Calculated properties

formula & symmetry & functional & remark & magnetic moment [μB per atom] \\
\hline
NiK$_{2}$O$_{3}$ & Cmcm, No. 63 & DFT-r2SCAN & - & 0.0 \\
LiSc7Mg2 & P-6m2 & DFT-PBE & - & 0.2 \\
In$_{3}$Pt$_{2}$ & P6$_{3}$/mmc, No. 194 & DFT-r2SCAN & - & 0.0 \\
Cu$_{2}$KO$_{3}$ & Cmmm, No. 65 & DFT-r2SCAN & - & 0.0 \\
Mo$_{3}$GeSi$_{5}$ & I4mm, No. 107 & DFT-r2SCAN & - & 0.0 \\
TiZrN$_{2}$Cl$_{2}$ & Pmm2, No. 25 & DFT-PBE & - & 0.0 \\
CaYMn2O6 & Pmc21 & r²SCAN+U & - & 0.7 \\
NbFeGa & P-62m & DFT-r2SCAN & the magnetic order is undecided & 0.2 \\
U2Rh6B & Fm-3m & DFT-r2SCAN & - & 0.2 \\
Nb4Ni5Ga4 & P-43m & DFT-PBE & - & 0.0 \\
FeBaTeO$_{6}$ & C2/c, No. 15 & r²SCAN+U & the magnetic order is undecided & 0.4 \\
RbAuC$_{2}$N$_{2}$ & R$\bar{3}$m, No. 166 & DFT-r2SCAN & - & 0.0 \\
Ta3N2 & P63/mcm & DFT-r2SCAN & - & 0.0 \\
BaU2Po6 & Immm & DFT-PBE & - & 0.0 \\
FeMnRbCl$_{6}$ & F$\bar{4}$3m, No. 216 & r²SCAN+U+rVV10 & - & 0.0 \\
Cs2HfTe2Se & Cmc21 & DFT-r2SCAN & - & 0.0 \\